Calculated properties

Q: What does r²SCAN give for Mg2CdS2Se (Cmc21)?
A: The lowest q = 0 optical phonon frequency ν_opt (minus sign if imaginary) is 53.00 1/cm, the mean electronic dielectric constant ε∞ is 4.454 and the static refractive index n(0) averaged over directions is 2.111.

Task: estimate the HSE06 result for NiCu2Si (I4/mmm, No. 139).
Answer: lowest q = 0 optical phonon frequency ν_opt (minus sign if imaginary) 130.9 1/cm

Task: estimate the GGA-PBEsol result for HfPt2Ga (P63/mmc).
Answer: lowest q = 0 optical phonon frequency ν_opt (minus sign if imaginary) 62.89 1/cm

Task: estimate the PET-OMAD-S (machine-learned potential) result for YZnGa (P63mc) (at 4 GPa).
Answer: lowest q = 0 optical phonon frequency ν_opt (minus sign if imaginary) 117.8 1/cm

Task: estimate the GGA-PBEsol result for LuZnPO (R-3m, No. 166) (-2.4% [1-100] uniaxial strain).
Answer: lowest q = 0 optical phonon frequency ν_opt (minus sign if imaginary) 80.70 1/cm

Q: What does GGA-PBEsol give for RbKAuAs (Ama2, No. 40)?
A: The lowest q = 0 optical phonon frequency ν_opt (minus sign if imaginary) is 43.33 1/cm.

Q: What does GGA-PBEsol give for BaAu2GaGe (I-4m2, No. 119) ((110) in-plane biaxial strain of -2.25%)?
A: The lowest q = 0 optical phonon frequency ν_opt (minus sign if imaginary) is 56.13 1/cm.

Q: What does GGA-PBEsol give for Be2Sn2P3Sb (C2)?
A: The lowest q = 0 optical phonon frequency ν_opt (minus sign if imaginary) is 80.61 1/cm.

Q: What does SevenNet-0 (machine-learned potential) give for La2TlO4F (C2/m, No. 12)?
A: The lowest q = 0 optical phonon frequency ν_opt (minus sign if imaginary) is 59.52 1/cm.

Q: What does HISS give for Rb2YH5 (I4mm, No. 107)?
A: The lowest q = 0 optical phonon frequency ν_opt (minus sign if imaginary) is -132.1 1/cm.

Task: estimate the SevenNet-l3i5+D3(BJ) (machine-learned potential) result for Cs2OsO2Br4 (C2/m).
Answer: lowest q = 0 optical phonon frequency ν_opt (minus sign if imaginary) 14.89 1/cm

Q: What does GGA-PBEsol give for Zn4SeSPo2 (I-4) (+2% uniaxial strain along [110])?
A: The lowest q = 0 optical phonon frequency ν_opt (minus sign if imaginary) is 48.99 1/cm.